[AM05] NaRhF6 (R-3), -0.8% biaxial strain in the (0001) plane: calculated VBM–CBM gap = 0.00 eV
[PET-OMat-S (machine-learned potential)] Ca₃Al (Pm3̄m): lowest Γ-point phonon frequency excluding acoustic modes (imaginary reported as negative) = 117.3 cm⁻¹